Calculated properties

L12 Fe3Ni (space group Pm-3m) | r²SCAN | magnetic moment per atom 2.28 μB/atom